Computed values

TaPO5 (space group P4/nmm), neutral P vacancy defect, 28 atoms/cell
functional: DD-RSH-CAM
remark: doubtful
calculated widest gap near the Fermi level: 2.462 eV

Hg3Cd3SeTe5 (space group P1), neutral Cd vacancy defect (site 3 of 3), 24 atoms/cell
functional: HSE06
calculated widest gap near the Fermi level: 0.508 eV
calculated gap between filled and empty levels: 0.000 eV

Ga2In2PSb3 (space group Amm2)
functional: B3PW91
remark: doubtful
calculated widest gap near the Fermi level: 0.218 eV
calculated gap between filled and empty levels: 0.218 eV

Zn3Cd2S2Se3 (space group Imm2), Ga dopant on a Zn site (next to 2 S and 2 Se), site fraction 1/9
functional: r2SCAN
calculated widest gap near the Fermi level: 1.296 eV
calculated gap between filled and empty levels: 0.000 eV